Task: estimate the HSE06-D3(BJ)//r²SCAN+rVV10 result for the reaction Zr(HCOO)2* + 2 F* → ZrF2(HCOO)2(g) at the added Zr atom (originally bonded to 6 F) on β-phase ZrF4(100) with a single added ZrF4 unit (cell area 1.54 nm²) (remark: not checked against measurements).
Answer: E_des(etch product) 2.87 eV

Q: What does HSE06-D3(BJ)//r²SCAN+rVV10 give for the reaction Al(OiPr)3* → Al vacancy + Al(OiPr)3(g) at a top Al atom (originally bonded to 3 O and 3 F) on F-terminated α-Al2O3(0001) (15.3 F/nm²) (cell area 1.37 nm²) (remark: not checked against measurements; a state may be metastable)?
A: The E_des(etch product) is 3.47 eV.

Task: estimate the r²SCAN+rVV10 result for the reaction Hf(NH3)* + 4 F* → Hf vacancy + HfF4(NH3)(g) at a top Hf atom (originally bonded to 6 F) on amorphous HfOF2 (1.39 nm² cell) (remark: not checked against measurements; a state may be metastable; one site of one small amorphous model).
Answer: E_des(etch product) 3.26 eV

Task: estimate the r²SCAN+rVV10 result for the reaction Sn(CH3CN)2* + 4 F* → Sn vacancy + SnF4(CH3CN)2(g) at a top Sn atom (originally bonded to 6 F) on SnF4(001) (1.65 nm² cell) (remark: not checked against measurements; a state may be metastable).
Answer: E_des(etch product) 4.84 eV

Task: estimate the rev-vdW-DF2//r²SCAN+rVV10 result for the reaction ZrI2* + 2 F* → Zr vacancy + ZrF2I2(g) at a top Zr atom (originally bonded to 6 F) on amorphous-state ZrF4 (cell area 1.39 nm²) (remark: not checked against measurements; one site of one small amorphous model).
Answer: E_des(etch product) 1.91 eV

Q: What does ωB97M-V//r²SCAN+rVV10 give for the reaction Ga(C2H5)3* → Ga vacancy + Ga(C2H5)3(g) at a top Ga atom (originally bonded to 6 F) on six-coordinated surface site of GaF3(01-12) (cell area 2.01 nm²) (remark: not checked against measurements; a state may be metastable)?
A: The E_des(etch product) is 2.91 eV.

Task: estimate the ωB97M-V//r²SCAN+rVV10 result for the reaction Ni(NMe2)* + F* → Ni vacancy + NiF(NMe2)(g) at a top Ni atom (originally bonded to 5 F) on NiF2(110) (1.20 nm² cell) (remark: not checked against measurements).
Answer: E_des(etch product) 4.59 eV

Q: What does HSE06-D3(BJ)//r²SCAN+rVV10 give for the reaction Hf(NH2)* + 3 F* → Hf vacancy + HfF3(NH2)(g) at a top Hf atom (originally bonded to 6 F; already out on the surface, 6.3 Å from its lattice site) on m-HfO2(-111) fluorinated to 18.3 F per nm² (1.31 nm² cell of a rebuilt version of the surface) (remark: not checked against measurements; the surface has many rebuilt forms, and lower ones may exist; the surface is metastable, as it has a lower form)?
A: The E_des(etch product) is 2.80 eV.